{"formula": "Sc2GeS4", "sg": "Pnma", "case": "(100) surface, ending in S over Ge, from the bulk band edges", "xc": "HSE06", "ionization potential [eV]": 5.61}
{"formula": "B6 O13 Zn4(110) surface", "sg": "#217", "case": "a half-occupied layer of Zn termination above 2 O, from the bulk band edges", "xc": "HSE06", "ionization potential [eV]": 7.95}